First-principles data

formula, space group, system, functional, remark, result
rhombohedral Nb2Sr3O8, "R-3m, no. 166", -, HSE06 hybrid DFT, -, optical absorption threshold at 10 per micron 6.827 eV; R(589 nm) 9.060 %; n(589 nm) 1.861; extinction coefficient at 589 nm 0.000; n(193 nm) 2.412; extinction coefficient at 193 nm 0.033
trigonal Zn2LaAs2, "P-3m1, no. 164", "(11-20) surface plane, 8.5 Å film", SevenNet-0 (machine-learned potential), -, surface energy per unit area 0.57 J m⁻²
monoclinic In2Cu3Pd4, "C2/m, no. 12", -, HSE06 hybrid DFT, doubtful: it includes the strain energy of another functional's geometry, E_f -0.47 eV atom⁻¹
orthorhombic HfInCuSe4, "Imma, no. 74", "neutral Se vacancy (next to 1 Cu, 1 Hf and 2 In), 28-atom cell, from the pure elements", DFT-LDA, doubtful: it includes the strain energy of another functional's geometry, E_f 2.58 eV
InAl3P4, R3m, "Tl substituting for In, 1 in 4", DFT-LDA, doubtful: it includes the strain energy of another functional's geometry, substitution energy E_sub 0.95 eV
rhombohedral Cu3Ca, "R-3m, no. 166", -, DFT (PBEsol), -, average volume per atom 17.6 Å^3/atom
orthorhombic SnZnMgO4, "Imma, no. 74", -, DFT (PBEsol), doubtful, reciprocal of the direction-averaged inverse hole effective mass 1.551 mₑ
LaZrNi2Ge2, P-3m1, -, HSE06 hybrid DFT, -, D(E) averaged from about 0.2 eV below to about 0.2 eV above E_F 0.349 states/eV per atom
Cd2HgSe2Te, Cm, "(010) surface, 8.8 Å film", HISS, -, theoretical minimum direct band gap 2.158 eV
rhombohedral MoLi2NaO3F3, "R3, no. 146", -, HSE06 hybrid DFT, -, CBM effective mass 4.34 mₑ
tetragonal ZrS, "P4/nmm, no. 129", "P on the S site, 1 in 16", DFT (PBEsol), -, D(E) averaged from about 0.4 eV below to about 0.4 eV above E_F 0.587 states/eV per atom
AsP5, -, 2D slab, LAK, doubtful, ionization energy 5.44 eV
GdLa2O3, P-3m1, "(10-10) surface, 12.2 Å film", HSEsol, doubtful: the result may have an error that comes from the set-up or the analysis, largest on-site spin moment 6.992 μ_B
hexagonal AlNi5, "P-62m, no. 189", "(10-10) surface plane, 7.4 Å film", r2SCAN+rVV10, -, magnetization M 0.47 Bohr magnetons per atom
cubic Rh6Ti2B, "Fm-3m, no. 225", "Nb on the Ti site, 1 in 8", DFT-LDA, -, D(E) averaged from about 0.4 eV below to about 0.4 eV above E_F 0.543 states/eV per atom
monoclinic BiP, "P2/m, no. 10", -, HSEsol, -, D(E) averaged from about 0.4 eV below to about 0.4 eV above E_F 0.119 states/eV per atom
Ba4SbTe2Cl, I4/mmm, "(100) surface, 6.9 Å film", HSE06 hybrid DFT, -, theoretical E_gap 1.53 eV
tetragonal CuAg4, "P4/mmm, no. 123", "Mg on the Ag site (site 5 of 5), 6.25% Mg", r2SCAN+SOC, "doubtful: differences from other cells or methods may come from unequal k-meshes, smearings or other settings", D(E) averaged from about 0.4 eV below to about 0.4 eV above E_F 0.265 states/eV per atom
tetragonal ZnAg2SiTe4, "I-42m, no. 121", "neutral Ag vacancy, 32-atom cell", HLE16, -, theoretical largest gap near E_F 0.908 eV; theoretical occupied-unoccupied gap 0.000 eV
monoclinic Ru3Y2Ge5, "C2/c, no. 15", -, HSE06 hybrid DFT, -, theoretical occupied-unoccupied gap 0.000 eV
monoclinic MoK2O2S2, "C2/c, no. 15", "(001) surface plane, 12.3 Å film", r2SCAN+rVV10, -, ionization energy 6.03 eV
orthorhombic Rh5V, "Cmmm, no. 65", "(010) surface plane, 16.9 Å film", HSE06 hybrid DFT, -, WF 4.64 eV
trigonal In2PdRh3Y2, "P3m1, no. 156", "neutral antisite In on the Y sublattice (next to 6 In, 3 Pd and 5 Rh), 32-atom cell", r2SCAN meta-GGA, -, average outward displacement of the defect's nearest neighbors -0.025 Å; maximum atomic displacement in the host lattice 0.113 Å
tetragonal SnS, "P4/nmm, no. 129", "(001) surface plane, 11.8 Å film", DFT (PBEsol), -, ⟨d_NN⟩ 2.577 Å; vertical distance between the film's topmost and bottommost nuclei 8.829 Å; shortest interatomic distance 2.575 Å
tetragonal Co4Ir3, "I4/mmm, no. 139", "(001) surface plane, 12.2 Å film", DFT (PBEsol), -, magnetization M 0.93 Bohr magnetons per atom
monoclinic Pb2CaBr6, "C2/m, no. 12", -, HSE06 hybrid DFT, -, theoretical minimum direct band gap 4.306 eV; reciprocal of the direction-averaged inverse hole effective mass 1.525 mₑ
yuanjiangite (SnAu), -, -, DFT-LDA, -, D(E) averaged from about 0.4 eV below to about 0.4 eV above E_F 0.333 states/eV per atom
trigonal YSiTe3, "P-31m, no. 162", "2D slab, 2 layers", HISS, -, ionization energy 6.45 eV
CdSn7O8, Pmm2, "neutral H interstitial, 32-atom cell", r2SCAN meta-GGA, -, D(E) averaged from about 0.4 eV below to about 0.4 eV above E_F 0.079 states/eV per atom
cubic FeLaF6, "Fm-3m, no. 225", "(001) surface plane, 4.3 Å film", PBEsol+U+SOC, -, largest on-site spin moment 4.392 μ_B; max. abs. orbital moment on a single atom 0.006 μ_B
tetragonal Ni2RhSc3, "P4/mmm, no. 123", -, r2SCAN meta-GGA, -, E_f -0.68 eV atom⁻¹
monoclinic H4CoO2Br2, "C2/m, no. 12", -, LDA+U, -, largest on-site spin moment 2.572 μ_B